Calculations on Sc2PtIn8 (space group #123) with DFT-r2SCAN yield an EFG tensor eigenvalue Vzz for Pt of 5.26 ×10²¹ V/m² and a platinum electric field gradient (EFG) asymmetry parameter of 0.00. With DFT-r2SCAN, we obtain for SrIrO4 (space group #57) an EFG tensor eigenvalue Vzz for Ir of -52.2 ×10²¹ V/m² and an iridium electric field gradient (EFG) asymmetry parameter of 0.19. Calculations on NiAuSe4 (space group #10) with DFT-r2SCAN yield an EFG tensor eigenvalue Vzz for Au of 23.8 ×10²¹ V/m² and a gold electric field gradient (EFG) asymmetry parameter of 0.36. With DFT-r2SCAN, we obtain for La2Pd3AuSi4 (space group #115) an EFG tensor eigenvalue Vzz for Au of -8.30 ×10²¹ V/m² and a gold electric field gradient (EFG) asymmetry parameter of 0.00. Calculations on MgPd4Pt (space group #65) with DFT-r2SCAN yield an EFG tensor eigenvalue Vzz for Pt of -4.15 ×10²¹ V/m² and a platinum electric field gradient (EFG) asymmetry parameter of 0.90. With DFT-r2SCAN, we obtain for La6Pt2In (space group #12) an EFG tensor eigenvalue Vzz for Pt of 36.5 ×10²¹ V/m² and a platinum electric field gradient (EFG) asymmetry parameter of 0.50. With DFT-r2SCAN, we obtain for YHfPt4Si2 (space group Amm2) an EFG tensor eigenvalue Vzz for Hf of -5.29 ×10²¹ V/m², a magnitude of CQ(Hf) of 431 MHz and a Hf NQR frequency ν_NQR (highest line) of 89.7 MHz. With DFT-r2SCAN, we obtain for CaIrPt (space group #74) an EFG tensor eigenvalue Vzz for Ir of -17.8 ×10²¹ V/m² and an iridium electric field gradient (EFG) asymmetry parameter of 0.01. Calculations on Fe6CoPt12 (space group #148) with DFT-r2SCAN yield an EFG tensor eigenvalue Vzz for Fe of -0.74 ×10²¹ V/m², an iron electric field gradient (EFG) asymmetry parameter of 0.83, an EFG tensor eigenvalue Vzz for Co of 0.47 ×10²¹ V/m², a cobalt electric field gradient (EFG) asymmetry parameter of 0.00, a magnitude of CQ(Co) of 4.80 MHz and a Co NQR frequency ν_NQR (highest line) of 1.03 MHz. With DFT-r2SCAN, we obtain for Nb2Ni2Au (space group #127) an EFG tensor eigenvalue Vzz for Au of 22.1 ×10²¹ V/m², a gold electric field gradient (EFG) asymmetry parameter of 0.00, a magnitude of CQ(Au) of 292 MHz and an Au NQR frequency ν_NQR (highest line) of 146 MHz. Calculations on YHgTl (space group #164) with DFT-r2SCAN yield an EFG tensor eigenvalue Vzz for Hg of 28.5 ×10²¹ V/m², a mercury electric field gradient (EFG) asymmetry parameter of 0.00, a magnitude of CQ(Hg) of 267 MHz and a Hg NQR frequency ν_NQR (highest line) of 134 MHz. With r2SCAN+rVV10, we obtain for Ag2HgGeTe3S (space group #8) an EFG tensor eigenvalue Vzz for Hg of 37.7 ×10²¹ V/m², a mercury electric field gradient (EFG) asymmetry parameter of 0.01, a magnitude of CQ(Hg) of 353 MHz and a Hg NQR frequency ν_NQR (highest line) of 176 MHz. Calculations on Ta2RhAu (space group #47) with DFT-r2SCAN yield an EFG tensor eigenvalue Vzz for Au of 17.9 ×10²¹ V/m², a gold electric field gradient (EFG) asymmetry parameter of 0.97, a magnitude of CQ(Au) of 237 MHz and an Au NQR frequency ν_NQR (highest line) of 136 MHz. Calculations on Mo2CoB2 (space group #127) with DFT-r2SCAN yield an EFG tensor eigenvalue Vzz for Mo of -3.33 ×10²¹ V/m², a molybdenum electric field gradient (EFG) asymmetry parameter of 0.35, a magnitude of CQ(Mo) of 1.77 MHz, a Mo NQR frequency ν_NQR (highest line) of 0.519 MHz, an EFG tensor eigenvalue Vzz for Co of -3.73 ×10²¹ V/m² and a cobalt electric field gradient (EFG) asymmetry parameter of 0.70. With DFT-r2SCAN, we obtain for YbAu3Al7 (space group #167) an EFG tensor eigenvalue Vzz for Au of -9.11 ×10²¹ V/m², a gold electric field gradient (EFG) asymmetry parameter of 0.20, a magnitude of CQ(Au) of 121 MHz and an Au NQR frequency ν_NQR (highest line) of 60.7 MHz. With DFT-r2SCAN, we obtain for V2Co3Pt (space group #65) an EFG tensor eigenvalue Vzz for Pt of 5.11 ×10²¹ V/m² and a platinum electric field gradient (EFG) asymmetry parameter of 0.49. With r2SCAN+rVV10, we obtain for AuIn2Te (space group Pmn21) an EFG tensor eigenvalue Vzz for Au of -20.1 ×10²¹ V/m², a gold electric field gradient (EFG) asymmetry parameter of 0.04, a magnitude of CQ(Au) of 265 MHz and an Au NQR frequency ν_NQR (highest line) of 133 MHz. With DFT-r2SCAN, we obtain for Sr7In3N2 (space group Cmmm) an EFG tensor eigenvalue Vzz for N of -0.20 ×10²¹ V/m², a nitrogen electric field gradient (EFG) asymmetry parameter of 0.90, a magnitude of CQ(N) of 0.099 MHz and a N NQR frequency ν_NQR (highest line) of 0.096 MHz. Calculations on C5H3Br2Cl2HgN (space group #14) with r2SCAN+rVV10 yield an EFG tensor eigenvalue Vzz for Hg of -39.6 ×10²¹ V/m², a mercury electric field gradient (EFG) asymmetry parameter of 0.45, a magnitude of CQ(Hg) of 370 MHz and a Hg NQR frequency ν_NQR (highest line) of 191 MHz. Calculations on SrAu2Zn3 (space group #191) with DFT-r2SCAN yield an EFG tensor eigenvalue Vzz for Au of -12.7 ×10²¹ V/m² and a gold electric field gradient (EFG) asymmetry parameter of 0.00. Calculations on V2IrPd (space group Pmmn) with DFT-r2SCAN yield an EFG tensor eigenvalue Vzz for Ir of 3.12 ×10²¹ V/m² and an iridium electric field gradient (EFG) asymmetry parameter of 0.66. Calculations on Sc4CuAu2Zn (space group #166) with DFT-r2SCAN yield an EFG tensor eigenvalue Vzz for Au of 0.32 ×10²¹ V/m² and a gold electric field gradient (EFG) asymmetry parameter of 0.00. With r2SCAN+rVV10, we obtain for KAuI2Br2 (space group #14) an EFG tensor eigenvalue Vzz for Au of 8.13 ×10²¹ V/m² and a gold electric field gradient (EFG) asymmetry parameter of 0.39. Calculations on Sr8RhAu2 (space group #12) with DFT-r2SCAN yield an EFG tensor eigenvalue Vzz for Au of -12.0 ×10²¹ V/m², a gold electric field gradient (EFG) asymmetry parameter of 0.24, a magnitude of CQ(Au) of 158 MHz and an Au NQR frequency ν_NQR (highest line) of 79.9 MHz.